At the r2SCAN meta-GGA level, monoclinic Co2Rh5Pt5 (C2/m) shows a C44 of 135 GPa, a C55 of 149 GPa, a C66 of 144 GPa, a C15 of -7.5 GPa, a C25 of 4.3 GPa and a C35 of -6.2 GPa.
According to r2SCAN meta-GGA, SrCu2Ag3 (P6/mmm) has a partial DOS of Sr 4d states at EF per eV and Sr atom of 0.64, a partial DOS of Cu 3d states at EF per eV and Cu atom of 0.073 and a partial DOS of Ag 4d states at EF per eV and Ag atom of 0.067.